1. ZnCdAg$_{6}$ (space group Fm-3m, #225): PBEsol, Reuss's bound at 300 K B$_{R}$ (300 K, PBEsol) 102 GPa
2. PtNbSi (space group Pnma, #62): PBEsol, Reuss's bound at 300 K B$_{R}$ (300 K, PBEsol) 225.7 GPa
3. CuS (copper(II) sulfide) (space group F-43m, #216): PBEsol, Reuss's bound at 300 K B$_{R}$ (300 K, PBEsol) 94.9 GPa
4. ThSmN$_{2}$ (space group R-3m, #166): PBEsol, Reuss's bound at 300 K B$_{R}$ (300 K, PBEsol) 167 GPa
5. Li4Ni3Zn3 (space group R3m): PBEsol, Reuss's bound at 300 K B$_{R}$ (300 K, PBEsol) 74 GPa
6. BaPbB$_{2}$O$_{6}$ (space group R-3, #148): PBEsol, Reuss's bound at 300 K B$_{R}$ (300 K, PBEsol) 87 GPa
7. Pr2PbN (space group P63/mmc): PBEsol, Reuss's bound at 300 K B$_{R}$ (300 K, PBEsol) 77 GPa
8. PrLi$_{2}$Br$_{3}$ (space group R3m, #160): PBEsol, Reuss's bound at 300 K B$_{R}$ (300 K, PBEsol) 33 GPa
9. TaSbAs (space group C2/m): PBEsol, Reuss's bound at 300 K B$_{R}$ (300 K, PBEsol) 117 GPa
10. ThNd$_{2}$N$_{3}$ (space group I4/mmm, #139): PBEsol, Reuss's bound at 300 K B$_{R}$ (300 K, PBEsol) 159.5 GPa
11. TlHgPd$_{3}$Se$_{2}$ (space group R-3m, #166): PBEsol, Reuss's bound at 300 K B$_{R}$ (300 K, PBEsol) 71 GPa
12. GaRh$_{5}$Sc$_{2}$B$_{2}$ (space group P4/mbm, #127): PBEsol, Reuss's bound at 300 K B$_{R}$ (300 K, PBEsol) 207.4 GPa